* diamond(100)-(2×1), with one H on each dimer atom, after replacing 7.9 H per nm² by F, 1.01 nm² cell: r2SCAN+rVV10 (remark: from a provisional projection) bond-averaged F-C ICOHP for added F atoms with C coordination number 1 -11.76 eV, mean F-C bond order (ICOBI) for added F bonded to 1 C 0.87
* OH-terminated α-cristobalite SiO₂(101) with 4.9 OH nm⁻² as single silanols, reaction O-H* + Ta(OMe)5 → O-Ta(OMe)4* + MeOH (first ligand exchange), 1.63 nm² cell: HSE06-D3(BJ)//r2SCAN+rVV10 with a ωB97M-V cluster correction (remark: r2SCAN+rVV10 missed its lab check on barriers) transition-state energy above the adsorbed reactants 0.08 eV, energy of the transition state with respect to the infinitely separated reactants -1.40 eV, back-reaction barrier from the surface-bound products 0.66 eV, effective activation barrier E_eff (maximum height of any state above any preceding state, desorption included) 1.04 eV
* amorphous InZnO_x (In/Zn = 1/3), Zn atom (bonded to 3 O; to 4 O without the defect; 2.53 Å from the defect) at an O vacancy (charge 0; the missing O was bonded to 3 In and 1 Zn; nearest metals In at 1.8 Å, In at 2.0 Å, Zn at 2.5 Å, In at 2.7 Å and In at 3.5 Å): r2SCAN meta-GGA (remark: not checked against measurements; a learned potential made the glass; it may ionize in a larger cell; with the core hole its sign may differ) ΔEB(Zn 1s, initial state) with respect to the pristine-film Zn average 0.67 eV, initial-state ΔBE(Zn 1s) vs. the same atom without the defect 0.46 eV
* SiCl₄ on IrSi(011) (axes b < a < c), Si termination, precovered with 19.1 Ir per nm², 1.57 nm² cell: rev-vdW-DF2 (remark: the surface itself rearranges) minimum adsorbate–surface Cl–Ir distance 2.57 Å, length of the longest Cl-Si bond within the adsorbed species 2.09 Å
* amorphous InGaO_x (In/Ga = 2/1), O atom (bonded to 2 In and 2 Ga; 3.83 Å from the defect) at an O vacancy holding one H (charge -1; as H on metal; the missing O was bonded to 1 In and 2 Ga; nearest metals In at 1.7 Å, Ga at 1.9 Å, Ga at 2.4 Å, In at 3.2 Å and Ga at 3.4 Å): HSE06 on r2SCAN geometries (remark: such values missed their lab check; a learned potential made the glass; it may ionize in a larger cell; metals trap two of the electrons, and in HSE06 such forms are almost never as stable as charge +1) ¹⁷O quadrupole coupling C_Q (eQV_zz/h) 1.05 MHz
* amorphous InZnO_x (In/Zn = 5/1), O atom (bonded to 4 In; 3.42 Å from the defect) at interstitial H (charge -1; as a hydroxyl; nearest metals In at 2.6 Å, In at 3.0 Å, In at 3.0 Å, In at 3.3 Å and In at 3.3 Å): LAK on r2SCAN geometries (remark: such values missed their lab check; a learned potential made the glass; the structure isn't a minimum in HSE06; it may ionize in a larger cell; metals trap two of the electrons, and in HSE06 such forms are almost never as stable as charge +1; includes a lasting rearrangement of the glass; the sign means little, as η is near 1) ¹⁷O quadrupole coupling C_Q (eQV_zz/h) 1.55 MHz
* bilayer of H-WSeTe (Se-W-Te from the bottom) sliding from AbA BaB to AbA CbC stacking, sites lettered from the bottom, anions in capitals: optB86b-vdW (remark: not checked against measurements; sensitive to the choice of valence shells) interlayer binding energy per unit area in the AbA BaB configuration 25.99 meV/Å², E_barrier for sliding from AbA BaB 37.12 meV per unit cell, sliding barrier per area (initial stacking AbA BaB) 3.685 meV/Å², sliding energy barrier from AbA CbC stacking 2.73 meV per unit cell, peak interfacial shear stress for layers sliding out of the AbA BaB configuration 706 MPa
* SnCl₂ + SiH₂Cl₂ → Sn(SiHCl₂)Cl + HCl (silylation, gas phase): PW6B95-D3(BJ)//ωB97X-D3(BJ) (remark: not checked against measurements) enthalpy of reaction at 298 K 125.7 kJ mol⁻¹
* InGaZnO₄:Br (R3m, 2.78% substitution on the O site, [Br] = 1.4×10²¹ cm⁻³), crystal with Ga and Zn in separate layers, periodic array of neutral dopants, site beside 1 Ga and 3 Zn, at the undoped r2SCAN lattice, site symmetry m, no spin-orbit coupling: LAK on r2SCAN geometries (remark: not checked against measurements) Fermi energy referenced to the CBM (RBA, dopant-free host, same electron density) 1.309 eV, DOS(EF) of the pristine host under equivalent rigid-band electron doping 2.1e+21 per eV per cm³
* *OCHCC(O)O → *CHCC(O)O + *O over Ir(100): harmonic transition-state theory on optB88-vdW//rev-vdW-DF2 (remark: the same calculation in rev-vdW-DF2 missed its lab check on barriers; the barrier may be too low, as DFT didn't follow the whole path) 200 °C forward rate constant, log10(k/s⁻¹) 2.5, 300 °C forward rate constant, log10(k/s⁻¹) 4.4, 400 °C forward rate constant, log10(k/s⁻¹) 5.7, base-10 logarithm of the per-site reverse rate constant in s⁻¹ at 300 °C and unit coverages 5.8
* one Mn adatom at the A step of Zn(0001), the step with a square microfacet: transition-state theory on PBEsol with r2SCAN+rVV10's prefactor (remark: the same calculation in r2SCAN+rVV10 missed its lab check on barriers; the adatom is metastable, as it's lower once it enters or rearranges the surface; the prefactor is assumed, and may be tenfold off; only a scale, as the barrier is under 3 kT) terrace diffusion hop rate per path at 400 °C 1.6e+11 s⁻¹
* polar orthorhombic (Pca21) HfO2 with Sc on 6.25% of the cation sites and H on 3.12% of the anion sites, stress-free, one quasi-random Hf30Sc2O62H2 cell: r2SCAN meta-GGA mean strain-clamped static permittivity, electronic plus ionic 21.2, εa at fixed strain (static, long axis) 18.9, static dielectric constant along b at fixed strain 22.6, static dielectric constant parallel to the polarization axis c at constant strain 22.2
* amorphous In2O3, reaction In-O + NH3 → In-NH2 + H-O of one molecule with one In-O bond, at one 2.1 Å bond picked for a low transition state, with the attacked In bonded to 5 O, and the leaving O to 4 In at angles of 109°, 122° and 123° to the bond: rev-vdW-DF2 on r2SCAN+rVV10 geometries (remark: the same calculation in r2SCAN+rVV10 missed its lab check on reaction energies; a learned potential made the glass; other bonds change too; the search is unsure in glasses with a metal; includes a lasting rearrangement of the glass) ΔE_rxn (vs. free molecule + empty glass, negative = favourable) 1.08 eV
* Co(acac)2 adsorbed on Si-terminated CoSi2(111) precovered with 4.7 I per nm², 1.49 nm² cell, acac: acetylacetonate: optB88-vdW//rev-vdW-DF2 (remark: the same calculation in rev-vdW-DF2 missed its lab check on clean surfaces; it binds differently on the clean surface) ΔE_ads relative to the clean surface (positive = weaker adsorption) 0.82 eV
* HfZrO₄ (Pc), H-Ta pair (Hᵢ–Ta_Hf), polar orthorhombic phase, Hf and Zr in alternate (001) planes, charge -1, C1 symmetry, local vibrational mode: the highest of 3, mainly a stretch of Ta-H: r2SCAN meta-GGA fraction of the mode's kinetic energy localized on the defect's H atom 0.99
* one Cl atom replacing one O atom in amorphous In-Zn oxide (In:Zn atomic ratio 1:1), at an O site originally bonded to In at 2.08 Å, In at 2.12 Å, In at 2.15 Å: HISS (remark: a learned potential made the glass; not checked against measurements; one site in one model; one of its charges may have a lower form; may include the glass's own relaxation; includes a lasting rearrangement of the glass) (+/-) defect level below the bottom of the conduction band -0.44 eV